Calculated properties

Formula	Symmetry	Case	Functional	Remark	Result
Al6PtY2Ge4	R-3m	Ge-site Zn (7-fold site), 1 in every 16 substituted	hybrid DFT (HSE06)	doubtful	electronic density of states near the Fermi level (within about 0.4 eV) 0.178 states/eV per atom
WTa2Zr2C5(100)	C2/m	d_slab = 4.6 Å	r²SCAN+SOC	-	electronic density of states near the Fermi level (within about 0.2 eV) 0.493 states/eV per atom
Sn4PdIr2	R-3m	Sn-site Cd (6-fold site), 1 in every 16 substituted	DFT (r2SCAN)	-	substitution energy E_sub 0.71 eV
NiMgN	P4/mmm	-	DFT-PBEsol	doubtful	magnetic moment per atom 0.12 μB/atom
VIn2O5(001)	Cmcm	d_slab = 5.1 Å	SevenNet-0 (machine-learned potential)	-	surface energy 0.85 J m-2
CoNi3Cu2Al6	P4mm	Hg substituting for Al (site 2 of 6), 8.33% Hg	DFT-PBEsol	-	electronic density of states near the Fermi level (within about 0.4 eV) 0.372 states/eV per atom; spin polarization near the Fermi level 2.62 %; total spin magnetic moment of the cell 0.497 μ_B; highest spin moment of any atom 0.254 μ_B
Zn2Sn4Cd2O7N	P1	widely separated impurity pair	HSE06+D3(BJ)	-	computed largest gap near E_F 0.534 eV; computed gap between the highest occupied and lowest unoccupied levels 0.534 eV
AlZn8Sc3	R3m	Al-site Si, 1 in every 4 substituted	DFT (r2SCAN)	doubtful	substitution energy E_sub 0.58 eV
FeMoTi2	P4/mmm	-	PET-OMat-S (machine-learned potential)	-	single-crystal elastic constant C44 43.45 GPa; Poisson's ratio (Voigt–Reuss–Hill average) 0.367; polycrystalline longitudinal sound velocity 5.817 km/s; polycrystalline shear wave velocity 2.663 km/s; θ_D from elastic constants 366.9 K
WYN3(010)	C2/m	d_slab = 3.6 Å	hybrid DFT (HSE06)	-	E_vac − E_VBM 5.70 eV
InB4Sb5	Cm	neutral Li at an interstitial site, 30-atom cell, μ_i = μ_i(pure element)	TM	doubtful: it includes the strain energy of another functional's geometry	defect formation enthalpy ΔH_f 0.21 eV
Sn2Pd4La(001)	P42/mnm	d_slab = 8.5 Å	rev-vdW-DF2	-	electronic density of states near the Fermi level (within about 0.2 eV) 0.709 states/eV per atom